Formula	Symmetry	System	Functional	Remark	Result
Mg8PSe7	Imma	middle pair	r²SCAN+D3(BJ)	-	net spin moment of the cell 2 μB; largest spin moment on one atom 0.328 μB
2H-ZnS	-	Hf-on-Zn substitution, substitution level 1/18	r²SCAN	doubtful: the moment doesn't fit the electron count, so bands are partly filled on this k-mesh	net spin moment of the cell 1.75 μB; largest spin moment on one atom 0.760 μB
cubic TaKO$_3$	-	Zr-on-Ta substitution, substitution level 1/8	r²SCAN	doubtful	net spin moment of the cell 0.333 μB; largest spin moment on one atom 0.032 μB
In$_2$Si$_2$O$_7$	C2/m, #12	W-on-In substitution, substitution level 1/6	PBEsol	-	net spin moment of the cell 2.926 μB
InLiFr$_2$Cl$_6$	Fm$\bar{3}$m, #225	neutral vacancy on the Fr sublattice, 30 atoms per supercell	vdW-DF2	doubtful: the moment doesn't fit the electron count, so bands are partly filled on this k-mesh	net spin moment of the cell 0.624 μB; largest spin moment on one atom 0.075 μB
Al$_3$In$_2$P$_3$Sb$_2$	R3m, #160	Cd-on-In substitution (next to 1 P and 3 Sb), substitution level 1/8	LDA	doubtful: the moment doesn't fit the electron count, so bands are partly filled on this k-mesh	net spin moment of the cell 0.629 μB; largest spin moment on one atom 0.065 μB
KC$_2$N$_2$I	C2/m, #12	neutral vacancy on the N sublattice, 24 atoms per supercell	AM05	-	net spin moment of the cell 0.999 μB; largest spin moment on one atom 0.457 μB
wurtzite ZnTe	P6$_3$mc, #186	Fe-on-Zn substitution, with 5.56% iron	r²SCAN	-	net spin moment of the cell 4 μB; largest spin moment on one atom 3.433 μB
Mg2Al4Si5O18	Cccm	neutral Al vacancy (site 2 of 2), 58-atom cell	r²SCAN	-	net spin moment of the cell 3 μB; largest spin moment on one atom 0.722 μB
Zn3S2Se	P3m1	neutral Zn vacancy (next to 4 S), 24-atom cell	LDA	doubtful: the moment doesn't fit the electron count, so bands are partly filled on this k-mesh	net spin moment of the cell 0.686 μB; largest spin moment on one atom 0.139 μB
La2Ti2SiO9	C2/m	Ce substituting for La (19-fold site), 1 in 4	mBEEF	doubtful: the moment doesn't fit the electron count, so bands are partly filled on this k-mesh	net spin moment of the cell 0.886 μB; largest spin moment on one atom 0.833 μB
CrFrSe$_2$	R3m, #160	As-on-Se substitution (site 1 of 2), substitution level 1/14	optPBE-vdW	-	net spin moment of the cell 20 μB; largest spin moment on one atom 3.060 μB